First-principles data

Task: estimate the MS-PBEl result for Os4Sb4Te3S (space group P1) (remark: doubtful: it includes the strain energy of another functional's geometry).
Answer: ΔH_mix relative to OsSbTe (P21/c) and OsSbS (P21/c) 41.47 meV/atom

Q: What does MS-PBEl give for Os2Sb2TeS (space group P-1) (remark: doubtful: it includes the strain energy of another functional's geometry)?
A: The ΔH_mix relative to OsSbTe (P21/c) and OsSbS (P21/c) is 55.96 meV/atom.